Calculated properties

Formula & Space group & Case & Functional & Remark & Result \\
\hline
Pt$_{2}$Ni & I4$_{1}$/amd & - & r2SCAN & - & net magnetization 0.54 μB per atom \\
Ti$_{2}$MnF$_{9}$ & P$\bar{3}$m1 & - & PET-OMat-S (machine-learned potential) & - & elastic stiffness c44 58.88 GPa; polycrystalline Poisson's ratio ν (Hill average) 0.315 \\
Sn$_{2}$GeS$_{3}$Se$_{3}$ & P3m1 & - & r2SCAN+D3(BJ)-ATM+SOC & - & calculated largest gap near E$_{F}$ 0.338 eV; calculated energy of the lowest unoccupied state relative to the highest occupied state 0.338 eV \\
Rb$_{2}$SeF$_{4}$Br$_{2}$ & I4/mmm & Ba substitutional on Rb, on 1 of 8 sublattice sites & SevenNet-0+D3(BJ) (machine-learned potential) & - & energy of substitution -3.54 eV \\
InAl$_{4}$P$_{2}$As$_{3}$ & Imm2 & - & MACE-MPA-0+D3(BJ) (machine-learned potential) & - & G$_{H}$ 35.21 GPa; Young's modulus (Voigt–Reuss–Hill average) 93.02 GPa; polycrystalline Poisson's ratio ν (Hill average) 0.321; estimated Vickers hardness (empirical correlation) 5.316 GPa; aggregate compressional wave velocity V$_{P}$ 5.981 km s⁻¹; transverse sound velocity v$_{t}$ of the polycrystalline aggregate 3.070 km s⁻¹ \\
Al$_{5}$P$_{4}$Sb & Cm & neutral Al vacancy (site 3 of 5), 50 atoms per supercell & HSE06 & - & average displacement of first-nearest-neighbor atoms away from the defect site -0.472 Å; max. displacement of host atoms 1.940 Å \\
CrB & Cmcm & (100) surface plane, 7.2 Å thick film & r2SCAN+SOC & doubtful: it includes the strain energy of another functional's geometry & surface energy γ 3.97 J/m^2 \\
MgPtSn & P$\bar{6}$2m & (10$\bar{1}$0) surface plane, 4.3 Å thick film & HSE06 & doubtful & DOS near E$_{F}$ (about ±0.2 eV) 0.281 states/eV per atom \\